Calculated properties

Q: What does PET-OMat-S (machine-learned potential) give for LiMgHgAs [#216]?
A: The shear modulus (Hill average) is 12.14 GPa, the Young's modulus (Hill average) is 33.59 GPa, the elastic constant C11 is 91.67 GPa, the elastic constant C12 is 26.20 GPa, the elastic constant C44 is 5.31 GPa and the Poisson's ratio (Hill average) is 0.383.

Q: What does PET-MAD-S 1.6 (machine-learned potential) give for MgCd2WN4 [I-42m]?
A: The shear modulus (Hill average) is 47.59 GPa, the Young's modulus (Hill average) is 126.1 GPa, the elastic constant C11 is 159.9 GPa, the elastic constant C12 is 94.86 GPa, the elastic constant C13 is 100.8 GPa and the elastic constant C33 is 171.8 GPa.

Task: estimate the MACE-MPA-0+D3(BJ) (machine-learned potential) result for Al4TeSeS2Br4 [P1].
Answer: shear modulus (Hill average) 8.46 GPa, Young's modulus (Hill average) 21.36 GPa, highest zone-centre vibration of the computed cell 471.6 cm⁻¹, energy of mixing from Al2SeSBr2 and Al2TeSBr2 in the P-1 structure 5.425 meV/atom and Poisson's ratio (Hill average) 0.262

Task: estimate the PET-OMAD-S (machine-learned potential) result for anti-CdI2-type Ti₂O.
Answer: shear modulus (Hill average) 102.7 GPa, Young's modulus (Hill average) 258.8 GPa, elastic constant C11 330.0 GPa, elastic constant C12 72.07 GPa, elastic constant C13 124.8 GPa and elastic constant C33 315.6 GPa

Task: estimate the EAM (force field) result for Au₃Cu₅ [#65].
Answer: shear modulus (Hill average) 25.58 GPa, Young's modulus (Hill average) 71.51 GPa, Poisson's ratio (Hill average) 0.398, longitudinal speed of sound in a polycrystal 3.332 km/s, transverse speed of sound in a polycrystal 1.372 km/s and elastic Debye temperature 192.3 K

Task: estimate the GGA-PBEsol result for Mg₂C₃ [#12].
Answer: shear modulus (Hill average) 66.15 GPa, Young's modulus (Hill average) 166.5 GPa, Poisson's ratio (Hill average) 0.259, longitudinal speed of sound in a polycrystal 8.824 km/s and transverse speed of sound in a polycrystal 5.035 km/s

Q: What does PET-OMAD-S (machine-learned potential) give for CsAgS [P63/mmc]?
A: The shear modulus (Hill average) is 19.25 GPa, the Young's modulus (Hill average) is 48.89 GPa, the elastic constant C11 is 77.17 GPa, the elastic constant C12 is 34.57 GPa, the elastic constant C13 is 15.55 GPa and the elastic constant C33 is 48.61 GPa.

Task: estimate the PET-OMAD-S (machine-learned potential) result for SrMg₂InSn [#107].
Answer: shear modulus (Hill average) 21.80 GPa, Young's modulus (Hill average) 54.85 GPa, elastic constant C11 56.17 GPa, elastic constant C12 27.30 GPa, elastic constant C13 24.76 GPa and elastic constant C33 76.91 GPa

Q: What does PET-MAD-S 1.6 (machine-learned potential) give for Ta3ZrC4 [Pmmm]?
A: The shear modulus (Hill average) is 148.0 GPa, the Young's modulus (Hill average) is 369.6 GPa, the Poisson's ratio (Hill average) is 0.249, the longitudinal speed of sound in a polycrystal is 6.011 km/s, the transverse speed of sound in a polycrystal is 3.475 km/s and the elastic Debye temperature is 508.0 K.

Task: estimate the PET-MAD-S 1.6 (machine-learned potential) result for ZrNb₂W₃ [#123].
Answer: shear modulus (Hill average) 48.83 GPa, Young's modulus (Hill average) 133.2 GPa, elastic constant C11 227.1 GPa, elastic constant C12 136.4 GPa, elastic constant C13 121.2 GPa and elastic constant C33 250.7 GPa

Task: estimate the PET-OMAD-S (machine-learned potential) result for Ga₄BP₅ [#160].
Answer: shear modulus (Hill average) 50.66 GPa, Young's modulus (Hill average) 127.8 GPa, elastic constant C11 157.8 GPa, elastic constant C12 56.63 GPa, elastic constant C13 45.38 GPa and elastic constant C33 194.2 GPa

Task: estimate the GGA-PBEsol result for Mg2Zn3O5 [R3m].
Answer: shear modulus (Hill average) 42.43 GPa, Young's modulus (Hill average) 115.2 GPa, elastic constant C11 196.8 GPa, elastic constant C12 116.7 GPa and elastic constant C13 90.03 GPa

Task: estimate the MACE-MPA-0+D3(BJ) (machine-learned potential) result for AgHg2I5 [P1].
Answer: shear modulus (Hill average) 4.83 GPa, Young's modulus (Hill average) 12.53 GPa, Poisson's ratio (Hill average) 0.299, longitudinal speed of sound in a polycrystal 1.662 km/s, transverse speed of sound in a polycrystal 0.890 km/s and elastic Debye temperature 87.31 K

Task: estimate the GGA-PBEsol result for In₅NP₄ [#44].
Answer: shear modulus (Hill average) 33.68 GPa, Young's modulus (Hill average) 87.70 GPa, Poisson's ratio (Hill average) 0.302, Vickers hardness (empirical estimate) 5.086 GPa, longitudinal speed of sound in a polycrystal 4.812 km/s and transverse speed of sound in a polycrystal 2.563 km/s

Task: estimate the GGA-PBEsol result for NaBaScWO₆ [#216].
Answer: shear modulus (Hill average) 88.51 GPa, Young's modulus (Hill average) 224.4 GPa, elastic constant C11 315.3 GPa, elastic constant C12 83.54 GPa and elastic constant C44 73.83 GPa

Q: What does CAM-B3LYP give for ZnCdHg2S4 [I-4]?
A: The shear modulus (Hill average) is 24.27 GPa, the Young's modulus (Hill average) is 64.83 GPa, the highest zone-centre vibration of the computed cell is 305.6 cm⁻¹, the energy of mixing from CdHgS2 and ZnHgS2 in the I-42d structure is 3.014 meV/atom, the Poisson's ratio (Hill average) is 0.336 and the longitudinal speed of sound in a polycrystal is 4.032 km/s.